Computed values

NaSbO2 (space group C2/c) by MACE-MPA-0 (machine-learned potential) → V/N 16.1 Å³/atom